crystal; space group; case; theory; remark; result
clean (1-102)-oriented α-Al2O3 surface; -; "Cl atom (bonded to Hf, and to Al of the surface; one of 3 alike) of intact adsorbed HfCl4, adsorption density 0.82 nm⁻²"; HSE06 ΔSCF on r²SCAN+rVV10 geometries; not checked against measurements; Cl 2p3/2 core-electron binding energy shift (ΔCEBE) relative to Cl bound to Hf in an isolated HfCl4 molecule -1.80 eV
CH3CHOH adsorbed on Mo(110) precovered with 2.3 (Cp) per nm²; -; 1.75 nm² cell; rev-vdW-DF2; -; d_O–H of the adsorbed species 0.98 angstrom
hexagonal La2O3; -; Si_La-N_O, charge +2, at a 4-fold site of O, C1 symmetry, local vibrational mode: the 2nd highest of 5, shared by the defect's N and Si; r²SCAN; -; "KE(defect N)/KE(mode) 0.44; KE(defect Si)/KE(mode) 0.29; mode kinetic energy fraction on O at 1.66 Å from the defect's Si 0.11; mode kinetic energy fraction on O at 1.53 Å from the defect's N 0.09; mode kinetic energy fraction on O at 1.65 Å from the defect's Si 0.04; mode kinetic energy fraction on O at 1.68 Å from the defect's Si 0.02"
Al4Sb3As; P-43m, No. 215; Zr_Al defect, ordered alloy, elemental reference states for all atomic chemical potentials; r²SCAN+rVV10 with HSE06 band edges; not checked against measurements; "ΔH_f (E_F = E_VBM + E_g/2) 0.84 eV; defect charge state q (E_F at midgap) 1 e"
α-quartz SiO2; P3221, No. 154; Li_i-Hf_Si, charge 0, spin 1/2, about C2 symmetry, nucleus: O with 1 Si at 1.59 Å, 1 Li at 1.82 Å and 1 Hf at 2.04 Å, 2.04 Å from the atom with the most spin, mean of 2 alike; r²SCAN on HSE06 geometries; this charge is never the stable one; "¹⁷O NQCC -2.70 MHz; spin density integrated over the atom's Voronoi cell 0.064 electrons"
gaseous Fe(chd)(CO)3⁺; -; doublet, cation of: tricarbonyl(1,3-cyclohexadiene)iron; ωB97M-V//ωB97X-D3(BJ); -; quartet-state electronic energy with respect to the doublet state 0.41 eV
gaseous SeCl(NEtMe); -; name: chloro(ethylmethylamido)selenium; binary-encounter-Bethe (BEB) theory on Hartree-Fock orbitals with an ωB97M-V threshold; this method missed its lab check; peak total electron-impact ionisation cross-section 17.1 Å²
cubic SrTiO3; Pm-3m; Ce on Sr's site, in the growth that favours it most, with chemical potentials relative to the elements of -2.09 eV for Ce and -1.53 eV for Sr; r²SCAN with HSE06 band edges; not checked against measurements; "formation energy in the +2 charge state with the Fermi level at the valence band maximum -5.44 eV; formation energy in the +1 charge state with the Fermi level at the valence band maximum -3.51 eV; ΔH_f (E_F = E_VBM + E_g/2) -2.11 eV"
zinc-blende GaAs; F-43m, No. 216; Mn_Ga defect, charge 0, spin 2, about C3v symmetry, nucleus: As with 4 Ga at 2.44 to 2.45 Å, 6.21 Å from the atom with the most spin, mean of 6 alike; DD-PBE0 on HSE06 geometries; -; "C_Q(⁷⁵As) -5.55 MHz; spin density integrated over the atom's Voronoi cell 0.005 electrons"
diffusion of the interstitial C along the Σ9 (221)[1-10] symmetric tilt grain boundary in CsCl-type RuAl; -; -; r²SCAN; not checked against measurements; ΔE_seg (reference: same defect in bulk RuAl, negative = segregation favored) -0.97 eV
hydrolytic cleavage of the silicon–nitrogen bond of the SiCN model compound SiF3-NHSi(CH3)3 by H3O⁺ in aqueous acid; -; 3 extra explicit H2O, [etchant] = 1 M, associative pathway; ωB97M-V/SMD//B3LYP-D4; "this method missed its lab check; probably too high, as the hydronium must stay beside the bond"; "Gibbs free energy of association of the separated reactants into the reactant complex at 25 °C 35.9 kJ mol⁻¹; ΔG(INT1, adduct) at 25 °C relative to separated reactants 52.5 kJ mol⁻¹; ΔG(IM2) relative to isolated reactants (adduct, T = 25 °C) 6.7 kJ mol⁻¹; ΔG(TS3, H transfer) vs. separated reactants at 25 °C 13.3 kJ mol⁻¹; Gibbs free energy change for forming the third intermediate (adduct) from the isolated reactants at 25 °C -4.5 kJ mol⁻¹; Gibbs free energy of TS4 (Si–N cleavage and H transfer) relative to the separated reactants at 25 °C 37.3 kJ mol⁻¹"
amorphous HfO2 with a surface OH density of 6.7 nm⁻²; -; Ta atom (bonded to 5 N, and to O of the surface) of intact adsorbed Ta(NMe2)5, adsorption density 0.84 nm⁻²; r²SCAN ΔSCF on r²SCAN+rVV10 geometries; "not checked against measurements; one small patch, and a learned potential made the glass; a bond of the surface opens; less sure for a transition metal in a compound"; "ΔE_B(Ta 4f7/2) relative to Ta bonded to 5 N in gas-phase PDMAT 0.02 eV; initial-state part of the Ta 4f7/2 shift (relative to Ta bonded to 5 N in gaseous Ta(NMe2)5) 0.86 eV; final-state (screening) part of the Ta 4f7/2 shift (relative to Ta bonded to 5 N in gaseous Ta(NMe2)5) -0.84 eV"
rutile SnO2; P42/mnm; Mn on Sn's site, charge +1, spin 2, about C2v symmetry, nucleus: Mn with 6 O at 1.85 to 2.05 Å, part of the defect and with the most spin; DD-PBE0 on HSE06 geometries; not checked against measurements; ⁵⁵Mn NQCC (eQV_zz/h) 15.0 MHz
crystalline GaAlAs2 (P-4m2) with 3.4×10²⁰ cm⁻³ of Mg impurities at 3.12% Al-site occupancy; -; ordered-alloy model without spin-orbit coupling, periodic arrangement of neutral dopant atoms, undoped bulk r2SCAN cell dimensions; LAK on r²SCAN geometries; not checked against measurements; "VBM energy of the doped crystal relative to the pristine VBM, after alignment at the host cores 0.053 eV; Bloch spectral weight of the VB edge 94 %; Mg share of the VB edge 0.5 %; CBM shift upon doping, with host-core alignment 0.020 eV; conduction-band-edge spectral weight after doping 99 %; Mg character of the CBM 0.0 %"
zinc-blende SiC; -; Vac_Si-C_Si, 3C polytype, charge -1, spin 3/2, about Cs symmetry, nucleus: C with 1 C at 1.67 Å and 3 Si at 1.91 to 1.93 Å, 2.55 Å from the atom with the most spin; r²SCAN on HSE06 geometries; -; spin density integrated over the atom's Voronoi cell 0.048 electrons
amorphous SiO2 with one OH group to six Si (modelled as Si36O75H6); -; reaction Si-O + HBr → Si-Br + H-O of one molecule with one Si-O bond, at one 1.59 Å bond picked as typical, with the attacked Si bonded to 4 O, and the leaving O to 2 Si at an angle of 172° to the bond, with the molecule beside it, before it reacts; r²SCAN+rVV10; the glass is a bond-switching model; "d(Si–O) between the attacked and leaving atoms 1.59 angstrom; Si–Br_mol distance at the attacked Si 3.80 angstrom; r(Br_mol···H_transferred) 1.44 angstrom; interatomic distance between the departing O and the migrating H 2.53 angstrom"
oxygen vacancy near the a-HfO2/a-SiO2 interface; -; 5.5 angstroms inside the SiO2 (amorphous) from interface 1; HSE06; "one site in one model; a metastable level; this method missed its lab check"; "E_t − E_v (+2/+1), a-HfO2 2.02 eV; E_t − E_v (+1/0), a-HfO2 0.77 eV"
third intermediate in the aqueous cleavage of the Si-O bond of SiF3-OTi(OH)3 (a cluster model of a silicate of Ti) by HF; -; "3 further explicit waters, etchant at 1 mol/L, associative path; at this point: adduct"; ωB97M-V/SMD//B3LYP-D4; -; "WBI of the Si–O bond to the leaving group 0.47; intrinsic atomic orbital partial charge on the central silicon atom 1.99 e; leaving O atom charge (IAO) -0.80 e"
single manganese adatom at an A-type step, with its square microfacet, on Ag(111); -; -; PBEsol; "the same calculation in r2SCAN+rVV10 missed its lab check on metal adatoms; the adatom is metastable, as it's lower once it enters or rearranges the surface"; step-foot adsorption energy, E_ads = E(slab+atom) − E(slab) − E(atom) -3.039 eV
amorphous In-Ga-Zn oxide (In:Ga:Zn = 1:3:2); -; "O atom (of a hydroxyl; neighbours Ga at 1.98 Å (which has 3 O), Ga at 2.14 Å (5 O), In at 2.26 Å (5 O); H at 0.973 Å; 0.97 Å from the defect) at interstitial H (charge -1; as a hydroxyl; nearest metals Ga at 2.4 Å, Ga at 2.7 Å, Ga at 2.7 Å, Zn at 2.7 Å and Zn at 2.7 Å)"; HSE06 ΔSCF on r²SCAN geometries; "a learned potential made the glass; metals trap two of the electrons, and in HSE06 such forms are almost never as stable as charge +1; includes a lasting rearrangement of the glass; without the cell's charged background, about 0.2 eV higher per unit of positive charge"; ΔBE(O 1s) relative to the O mean in the defect-free film 1.58 eV
Si0.5Ge0.5(100)-(2×1):Cl (one Cl per dimer atom); -; "etch step (*Ge)(*Si)GeCl2 + H(g) → (*Ge)GeHCl2 + *Si• (H• breaking the Ge-Si back bond, from the Ge side; once the site has reacted with 1 Cl2), at a site with one Ge that starts bonded to Cl at 2.18, Cl at 2.27, Si at 2.44 and Ge at 2.52 Å, whose 2.44 Å bond breaks, 1.22 nm² cell"; RPBE//r²SCAN+rVV10; "r2SCAN+rVV10 missed its lab check on barriers; a lower path may exist; for an etchant aimed at that atom, though a free one may go elsewhere; includes the strain of a crowded layer; one random arrangement of the alloy; semilocal DFT tends to lower or remove radicals' barriers"; "activation barrier relative to the adsorbed reactants 0.22 eV; saddle-point energy relative to the separated-reactant asymptote 0.29 eV; reverse activation energy 1.56 eV; overall forward barrier (maximum energy rise between any two states in reaction order) 0.29 eV"
cubic BN; -; H_i-Vac_B, charge +1, spin 3/2, about C3v symmetry, nucleus: B with 4 N at 1.53 to 1.57 Å, 1.53 Å from the atom with the most spin, mean of 6 alike; HSE06; "a state with opposed spins is lower; not HSE06's ground state"; "¹¹B quadrupolar coupling constant C_Q 0.29 MHz; EFG asymmetry (V_xx − V_yy)/V_zz 0.21; spin density integrated over the atom's Voronoi cell -0.006 electrons; s contribution to the site's PAW-sphere spin magnetisation -0.005 electrons; p-projected spin magnetization within the atom's PAW sphere -0.013 electrons"
a Ge vacancy near the interface of Al2O3 on Ge(001); -; 7.6 Å into the Ge from interface 1, the upper (001) face of Ge against Al2O3, at a site bonded to 4 Ge; HISS; "one site in one model; not converged with the cell's size; the same calculation in HSE06 missed its lab check"; effective correlation energy U (negative for negative-U behavior), charge state -1 0.19 eV
wurtzite AlN; -; Ca_Al-Be_Al, charge -1, spin 1/2, about C1 symmetry, nucleus: N with 4 Al at 1.86 to 1.90 Å, 2.82 Å from the atom with the most spin; HSE06; -; "a_iso(¹⁴N) 2.17 MHz; axial part b of the ¹⁴N hyperfine interaction (A∥ = a_iso + 2b) 1.78 MHz; C_Q(¹⁴N) -0.20 MHz; EFG asymmetry (V_xx − V_yy)/V_zz 0.77; spin density integrated over the atom's Voronoi cell 0.029 electrons; s contribution to the site's PAW-sphere spin magnetisation 0.001 electrons"
oxygen vacancy near the a-La2O3/a-HfO2 interface; -; 0.5 Å into the amorphous HfO2 from interface 1, total charge 0, reaction: the O vacancy + H2 → 2 H on its cations; r²SCAN + harmonic transition-state theory; "one path at one site in one model; may include a change elsewhere in the stack; a lower spin state wasn't relaxed; only H's modes are counted; no tunnelling; not checked against measurements"; "reverse H/D kinetic isotope effect at 125 °C 1.0; reverse H/D kinetic isotope effect at 400 °C 1.1"
reaction Co(CH3CH(CH2)NC(CH3)NCH(CH3)CH3)(iPr-amd)* → Co(iPr-amd)* + CH3CH(CH2)NC(CH3)NCH(CH3)CH3* on Co(0001); -; iPr-amd: N,N'-diisopropylacetamidinate; RPBE//rev-vdW-DF2; "the barrier may be far too high, as the path may not begin at the reactant's lowest pose; the top lies below the separated reactants or products"; activation energy from the adsorbed reactant -0.33 eV
zinc-blende ZnS; F-43m; Sb on Zn's site; DD-RSH-CAM; -; FWHM at 300 K of the luminescence from hole capture by a centre of charge 0 0.45 eV
a parallel bilayer of CdI2-type ZnBr2 on SnSe2 in AbC BcA stacking; -; sites lettered from the bottom, anions in capitals, strained to a common lattice; rev-vdW-DF2; not checked against measurements; "electrostatic potential difference (vacuum above minus vacuum below) 99.9 mV; wavenumber of the rigid-layer shear mode 12.4 cm⁻¹; layer-breathing phonon frequency with the layers treated as rigid 26.7 cm⁻¹"
bare (-111) surface of monoclinic ZrO2; -; "O atom (bonded to H and O; donating an H bond to O) of intact adsorbed H2O2, adsorption density 0.75 nm⁻²"; r²SCAN on r²SCAN+rVV10 geometries; "at best metastable, as a reacted form is lower; less sure, as electrons probably drifted into a level that the hole pulls down"; "O Bader charge (core-hole state, incl. hole charge) -0.38 e; change in adsorbate Bader electron population from the ground state to the core-hole state (overestimates electron transfer) 0.36"
splitting of surface-bound Si2Cl6 into adsorbed SiCl2SiCl3 and one chlorine adatom on the silicon-terminated (10-12) face of NbSi2 precovered with 5.2 bromine atoms per square nanometer; -; supercell area of 1.53 nm²; harmonic transition-state theory on optB88-vdW//rev-vdW-DF2; "the same calculation in rev-vdW-DF2 missed its lab check on clean surfaces' barriers; the surface itself rearranges; DFT didn't follow the whole path; may be too fast, as any rise to the separated fragments isn't counted"; "log10 k_fwd (s⁻¹) at 200 °C 1.8; log10 k_fwd (s⁻¹) at 300 °C 3.5; log10 k_fwd (s⁻¹) at 400 °C 4.8"
the reaction Si3H8* → SiH3SiH2* + SiH3* on Si-terminated IrSi(011) (axes b < a < c) precovered with 5.1 F per nm²; -; 1.57 nm² cell; r²SCAN+rVV10//rev-vdW-DF2; "the same calculation in rev-vdW-DF2 missed its lab check on clean surfaces' barriers; a bond is so stretched that an adsorbate may be little more than its pieces; the surface itself rearranges; only an estimate, as no saddle converged; further bonds break past the saddle"; activation barrier for the back reaction starting from separately adsorbed products 3.43 eV
Ta/Al(100) (single adatom); -; -; RPBE; "the same calculation in r2SCAN+rVV10 missed its lab check on barriers; the adatom is metastable, as it's lower once it enters or rearranges the surface"; barrier for replacement of a surface-layer atom by the adatom (exchange process) 0.097 eV